Y2ZnPdO6 [P21/c] was studied in DFT (r2SCAN), where its mean Bader basin volume (Y) equals 12.1 Å³, its mean Bader basin volume (Zn) equals 8.2 Å³, its mean Bader basin volume (Pd) equals 10.7 Å³ and its mean Bader basin volume (O) equals 11.9 Å³.
F<sub>3</sub>Ge<sub>3</sub>O<sub>4</sub>P [R3, rhombohedral] was studied in r2SCAN shifted to the HSE06 gap, where its refractive index at long wavelengths equals 1.73, its electronic permittivity equals 3.00, its refractive index at 589 nm equals 1.77, its birefringence at long wavelengths equals 0.005, its birefringence at 589 nm equals 0.002 and its Abbe number equals 31.
Within DFT (r2SCAN), Fe2Co [Cmmm] is found to have a permittivity at 633 nm (ε1) of -2.9 and a permittivity at 633 nm (ε2) of 19.
MgAl2O4 [R3m] was studied in DFT (r2SCAN), where its hole mass (in the ab plane) equals 4.5 m_e.